First-principles data

Calculations on KScZr₂O₆ in Amm2, #38 with MACE-MPA-0 (machine-learned potential) yield a K0 of 121 GPa.
With PET-OMAD-S (machine-learned potential), we obtain for ZrTiN in Pmn2₁, #31 a K0 of 181 GPa.
Calculations on GaInPSb in Pmm2, #25 with PBE yield a K0 of 50 GPa.
With PET-OMat-S (machine-learned potential), we obtain for Ti3VNi2Al6 in P2/m a K0 of 128 GPa.
Calculations on TiV₂NbO₈ in Immm, #71 with SevenNet-0 (machine-learned potential) yield a K0 of 222 GPa.
With PET-OMat-S (machine-learned potential), we obtain for Pt₃Pd₃GeSi₂ in P6̄2m, #189 a K0 of 180 GPa.
With PBE, we obtain for MgPbO₂ in P4/nmm, #129 a K0 of 38 GPa.
With PET-OMAD-S (machine-learned potential), we obtain for CdCl₂ in Pnnm, #58 (at the lattice parameters of CaCl₂) a K0 of 16 GPa.